Simulation summary

otherwise pristine 2×1-reconstructed silicon (001) surface, band of the Si-Cl stretch of Cl bonded to Si (one mode per cell) at the reacting site before the step Cl* + H* → HCl(g) (at neighbouring atoms of two dimers in one row (Si-Cl and C-H)), 2.4 nm² surface cell by rev-vdW-DF2 (remark: not checked against measurements) -> out-of-plane IR intensity per cell 27 km/mol
InGaZnO₄ (amorphous, surface OH: 6.9 nm⁻²), band of the scissor of CH2 bonded to C and O (3 modes per cell) at the reacting site after the step O-H* + Si(OEt)4 → O-Si(OEt)3* + EtOH, 1.2 nm² surface cell by rev-vdW-DF2 (remark: not checked against measurements; one small patch, and a learned potential made the glass; the product may have lower forms) -> out-of-plane IR intensity per cell 3.0 km/mol
alpha-cristobalite SiO₂ (101) surface carrying 4.9 × 10¹⁴ single silanols/cm², band of the rock of CH3 bonded to N (the 2nd highest in wavenumber of 3 such; 2 modes per cell) at the reacting site after the step O-Mo(NMe2)3* → O-MoH(NMe2)2* + MeN=CH2 (earlier: Mo(NMe2)4 binds at O-H and loses NMe2 as HNMe2), 1.6 nm² surface cell by r2SCAN+rVV10 (remark: not checked against measurements; the product may have lower forms) -> out-of-plane IR intensity per cell 2.1 km/mol
hydroxylated monoclinic HfO2(-111), with 2.3 terminal OH and 2.3 bridging OH per nm², band of the Hf-O stretch of OH bonded to two Hf (the lower in wavenumber of 2 such; one mode per cell) at the reacting site before the step O-HfCl3* + H2O → O-HfCl2(OH)* + HCl (earlier: HfCl4 binds at O-H and loses Cl as HCl), 1.3 nm² cell by rev-vdW-DF2 (remark: not checked against measurements; less sure, as it couples to atoms that were held) -> out-of-plane IR intensity per cell 5.3 km/mol
hydroxyl-terminated α-Al₂O₃(0001) (15.3 μ-OH/nm²), band of the bend of OH bonded to two Al (the highest in wavenumber of 4 such; one mode per cell) at the reacting site after the step O-SiMe3* + AlMe3 → O-AlMe2* + SiMe4 (earlier: SiMe3(NMe2) binds at O-H and loses NMe2 as HNMe2), 1.4 nm² surface cell by rev-vdW-DF2 (remark: not checked against measurements; the product may have lower forms) -> out-of-plane IR intensity per cell 3.9 km/mol
H-terminated Si₀.₅Ge₀.₅(100)-(2×1) (one H per dimer atom), band of the bend of GeH bonded to three Si (2 modes per cell) at the reacting site after the step Si-H* + MoO2Cl2 → Si-MoO2Cl* + HCl, 1.2 nm² surface cell by DFT-PBEsol (remark: not checked against measurements; one random arrangement of the alloy; the product may have lower forms) -> out-of-plane IR intensity per cell 0.0 km/mol
hydroxylated MgO(111), bridging OH density 13.1/nm², band of the umbrella of CH3 bonded to N (6 modes per cell) at the reacting site after the step O-H* + Hf(NMe2)4 → O-Hf(NMe2)3* + HNMe2, 0.9 nm² surface cell by r2SCAN+rVV10 (remark: not checked against measurements; the product may have lower forms) -> out-of-plane IR intensity per cell 0.7 km/mol
uncovered (111) face of iridium, band of the symmetric Ir-Si stretch of SiH2 bonded to three Ir (mixed with the rock of SiH2 bonded to three Ir; bend of IrH bonded to 9 Ir and Si; one mode per cell) at the reacting site before the step SiH3* → SiH2* + H* (earlier: SiH4 dissociates at its bond to H), 1.0 nm² surface cell by r2SCAN+rVV10 (remark: not checked against measurements; one H had left the Si atom beforehand, which the equation doesn't show) -> out-of-plane IR intensity per cell 0.2 km/mol
β-Si₃N₄(101̄0) with 4.5 NH₂/nm² and 4.5 NH/nm², band of the symmetric N-H stretch of hydrogen-bonded NH2 bonded to Si (2 modes per cell) at the reacting site before the step N-H* + SiMe3(NMe2) → N-SiMe3* + HNMe2, 1.3 nm² surface cell by DFT-PBEsol (remark: not checked against measurements) -> out-of-plane IR intensity per cell 4.2 km/mol
bare GaN(10-10), band of the antisymmetric C-H stretch of CH3 bonded to Si (the 2nd highest in wavenumber of 3 such; 2 modes per cell) at the reacting site after the step SiMe3(NMe2) → SiMe3* + NMe2*, 1.0 nm² cell by DFT-PBEsol (remark: not checked against measurements; the product may have lower forms; rough, from few k-points) -> integrated IR absorption intensity per cell, summed over both in-plane polarisations 11 km/mol
uncovered (0001) face of ruthenium, band of the in-plane vibration of H bonded to three Ru (the lower in wavenumber of 2 such; one mode per cell) at the reacting site before the step Me* + H* → CH4 (earlier: CH4 dissociates at a bond to H), 1.0 nm² surface cell by rev-vdW-DF2 (remark: not checked against measurements) -> out-of-plane IR intensity per cell 0.2 km/mol
uncovered (111) face of rhodium, band of the symmetric Rh-F stretch of F bonded to three Rh (one mode per cell) at the reacting site before the step F* + BF2* → BF3 (earlier: BF3 dissociates at its bond to F), 1.0 nm² surface cell by r2SCAN+rVV10 (remark: not checked against measurements) -> out-of-plane IR intensity per cell 4.4 km/mol